Calculated properties

| Formula | Symmetry | System | Functional | Remark | Result |
|---|---|---|---|---|---|
| Ir | Fm-3m | free-standing 2.31 nm thick (100) film, 12 atomic layers, 300 K, current along [001] | PBEsol on rescaled r2SCAN geometries | not checked against measurements | conductance per unit width in the ballistic limit 50.6 G₀/nm; ballistic conductance per unit area 1.70 ×10¹⁵ S/m²; conductance per unit cross section relative to bulk in the ballistic limit 0.828; σ/σ_bulk in the constant relaxation time approximation with τ = τ_bulk 0.666 |
| Al | Fm-3m, no. 225 | free-standing 0.69 nm thick (111) film, 3 atomic planes, ordered array of 7.3 N adatoms per nm² on the upper surface, at 300 K, current flow in the [10-1] direction | r2SCAN | not checked against measurements | conductance per unit width in the ballistic limit 7.06 G₀/nm; ballistic conductance per unit area 0.792 ×10¹⁵ S/m²; conductance per unit cross section relative to bulk in the ballistic limit 0.576; σ/σ_bulk in the constant relaxation time approximation with τ = τ_bulk 0.374; ballistic conductance ratio G/G_clean (same crystallographic direction) 0.662 |
| CoSi | P213, no. 198 | free-standing 1.1 nm thick (100) film, 20 atomic planes, top and bottom Co/Si-terminated and truncated 0.87 Å above the next Co/Si plane, ordered F adatoms on the top face at a coverage of 5.2 nm⁻², 300 K, in-plane transport along the less conducting <100> axis | r2SCAN | not checked against measurements; magnetic here, unlike the bulk, perhaps spuriously; functionals differ widely on its moments | conductance per unit width in the ballistic limit 2.52 G₀/nm; ballistic conductance per unit area 0.178 ×10¹⁵ S/m²; conductance per unit cross section relative to bulk in the ballistic limit 2.71; σ/σ_bulk in the constant relaxation time approximation with τ = τ_bulk 2.72; majority-spin fraction of the ballistic conductance 48 %; ballistic conductance ratio G/G_clean (same crystallographic direction) 1.08 |
| CoSi2 | Fm-3m | free-standing 4.91 nm thick (111) film, 48 atomic layers, both faces Si-terminated and cut 0.77 Å above the next Co layer, 300 K, current along [1-21] | r2SCAN | not checked against measurements | width-normalized ballistic conductance at ΔE_F = -0.2 eV 51.9 G₀/nm; width-normalized ballistic conductance at ΔE_F = -0.1 eV 49.6 G₀/nm; width-normalized ballistic conductance at ΔE_F = +0.1 eV 45.2 G₀/nm; width-normalized ballistic conductance at ΔE_F = +0.2 eV 42.4 G₀/nm |
| AlRh | Pm-3m, no. 221 | free-standing 1.8 nm thick (111) film, 21 atomic layers thick, Al-terminated top and bottom, current in the [1-21] direction at 300 K | RPBE on rescaled r2SCAN geometries | not checked against measurements | width-normalized ballistic conductance at ΔE_F = -0.2 eV 9.71 G₀/nm; width-normalized ballistic conductance at ΔE_F = -0.1 eV 10.5 G₀/nm; width-normalized ballistic conductance at ΔE_F = +0.1 eV 10.2 G₀/nm; width-normalized ballistic conductance at ΔE_F = +0.2 eV 9.08 G₀/nm |
| WSi2 | I4/mmm | free-standing 2.27 nm thick (110) film, 10 atomic layers, 300 K, current along [1-10] | PBEsol + non-self-consistent spin-orbit coupling on rescaled r2SCAN geometries | not checked against measurements | conductance per unit width in the ballistic limit 8.83 G₀/nm; ballistic conductance per unit area 0.302 ×10¹⁵ S/m²; conductance per unit cross section relative to bulk in the ballistic limit 2.28; σ/σ_bulk in the constant relaxation time approximation with τ = τ_bulk 1.09 |
| Ta | Im-3m, no. 229 | free-standing 1.17 nm thick (110) film, 5 atomic planes, ordered array of 6.5 N adatoms per nm² on the upper surface, at 300 K, current flow in the [1-1-1] direction | PBEsol + non-self-consistent spin-orbit coupling on rescaled r2SCAN geometries | not checked against measurements | conductance per unit width in the ballistic limit 15.2 G₀/nm; ballistic conductance per unit area 1.02 ×10¹⁵ S/m²; conductance per unit cross section relative to bulk in the ballistic limit 0.560; σ/σ_bulk in the constant relaxation time approximation with τ = τ_bulk 0.321; ballistic conductance ratio G/G_clean (same crystallographic direction) 0.765 |
| Os | P63/mmc, no. 194 | free-standing 1.51 nm thick (0001) film, 7-layer slab at 300 K, current in the [11-20] direction | PBEsol on rescaled r2SCAN geometries | not checked against measurements | width-normalized ballistic conductance at ΔE_F = -0.2 eV 25.4 G₀/nm; width-normalized ballistic conductance at ΔE_F = -0.1 eV 25.6 G₀/nm; width-normalized ballistic conductance at ΔE_F = +0.1 eV 27.7 G₀/nm; width-normalized ballistic conductance at ΔE_F = +0.2 eV 27.6 G₀/nm |